First-principles data

With DFT-PBEsol, we obtain for the Au-Ag-In compound AuAg9In2 (space group No. 123) (-2.4% biaxial strain in the (100) plane) a lattice constant c of 11.87 Å, a density of 11.32 g/cm³, a mean distance to the nearest neighbour of 2.817 Å, a shortest distance from Au to its first shell of neighbours of 2.792 Å, a longest distance from Au to its first shell of neighbours of 2.941 Å and a strain normal to the (100) plane of 3.221 %.

Calculations on LiScBr4 (lithium scandium bromide) (space group No. 65) with LDA (VWN) yield a hole mass (harmonic mean over directions) of 1.239 m_e.

Calculations on ordered Zr0.5Ti0.5CoSi2 (space group No. 6) (+3% biaxial strain in the (100) plane, other dimensions held) with DFT-PBEsol yield a mean distance to the nearest neighbour of 2.448 Å, a shortest distance from Co to its first shell of neighbours of 2.368 Å and a longest distance from Co to its first shell of neighbours of 2.621 Å.

With SCAN, we obtain for SrAg2As2 (strontium silver arsenide) (space group No. 129) (remark: doubtful: it includes the strain energy of another functional's geometry) a formation energy of -0.51 eV per atom.